Simulation summary

Task: estimate the r2SCAN result for CaSnO$_3$(0 1 0) surface [No. 62].
Answer: surface energy 1.4 J/m2

Task: estimate the r2SCAN+rVV10 result for AgCdInS$_3$(1 0 0) surface [No. 8] (remark: may be polar).
Answer: surface energy 0.7 J/m2

Q: What does r2SCAN give for NbRhSn half-Heusler(1 0 0) surface?
A: The surface energy is 2.2 J/m2.

Task: estimate the r2SCAN+rVV10 result for Hg$_2$P$_2$O$_7$·2H$_2$O(1 1 0) surface [No. 2].
Answer: surface energy 0.4 J/m2

Task: estimate the r2SCAN result for the (213) surface of Mn2AlSi [I4/mmm].
Answer: surface energy 1.7 J/m2

Task: estimate the r2SCAN result for K$_2$Al$_2$Sb$_2$O$_7$(0001) surface [No. 164].
Answer: surface energy 0.2 J/m2

Task: estimate the r2SCAN result for Ta$_4$NiGa(3 3 2) surface [No. 124] (spin polarization neglected).
Answer: surface energy 2.8 J/m2

Q: What does r2SCAN give for the (110) surface of Bi2(SeO3)2(SeO4) [C2/c]?
A: The surface energy is 0.3 J/m2.

Task: estimate the r2SCAN+rVV10 result for Si$_3$Te$_2$S(01$\bar{1}$2) surface [No. 164].
Answer: surface energy 0.1 J/m2

Q: What does r2SCAN give for Zn$_3$Al$_2$Te$_6$(02$\bar{2}$1) surface [No. 146]?
A: The surface energy is 0.4 J/m2.

Task: estimate the r2SCAN+rVV10 result for ordered Cd$_{0.2}$Zn$_{0.8}$Se(1 0 0) surface [No. 119].
Answer: surface energy 0.5 J/m2

Task: estimate the r2SCAN result for C$_6$H$_{12}$PN$_3$(11$\bar{2}$0) surface [No. 160].
Answer: surface energy 0.1 J/m2